When Al2In3PAs4 in No. 44 is calculated with DFT (PBEsol), the incompressibility is 64 GPa.
We ran DFT (PBEsol) on a neutral Pb-on-Te antisite in Pb4S3Te in Amm2 (32-atom cell) (remark: doubtful: the moment doesn't fit the electron count, so bands are partly filled on this k-mesh) and found that its net magnetic moment of the simulation cell (spin only) is 0.721 μ_B and its maximum site-projected spin moment is 0.162 μ_B.
When W incorporated on the Al sublattice in manganese aluminum in No. 221 (25% W substitution) is calculated with DFT (r2SCAN) (remark: doubtful: the run may have ended in a false, metastable or unconverged electronic or spin state), the mean density of states in a window of roughly ±0.4 eV centred on E_F is 0.636 states/eV per atom, the spin polarisation of the electronic states near the Fermi level is -77.71 %, the net magnetic moment of the simulation cell (spin only) is 5 μ_B and the maximum site-projected spin moment is 1.461 μ_B.
When K incorporated on the Sc sublattice in thortveitite (scandium disilicate) in No. 12 (on 1 of 6 sublattice sites) is calculated with N12, the net magnetic moment of the simulation cell (spin only) is 2 μ_B and the maximum site-projected spin moment is 0.254 μ_B.
We ran DFT (r2SCAN) on a neutral Zn vacancy defect in ordered Mg0.875Zn0.125 in No. 156 (supercell of 72 atoms) and found that its avg. 1NN radial relaxation around the defect (+ outward, − inward) is 0.031 angstrom and its maximum host-atom displacement Δr_max is 0.040 angstrom.
When the (010) surface of LaRuSi2 in P21/m (8.2 Å film) is calculated with vdW-DF2, the mean density of states in a window of roughly ±0.2 eV centred on E_F is 0.600 states/eV per atom.
We ran vdW-DF3-opt1 on 1T-tantalum disulfide in No. 164 and found that its mean density of states in a window of roughly ±0.4 eV centred on E_F is 0.473 states/eV per atom.
We ran DFT (PBEsol) on W incorporated on the Nb sublattice in Pd9Nb2Y in No. 123 (on 1 of 8 sublattice sites) and found that its ΔE_sub is 2.0 eV.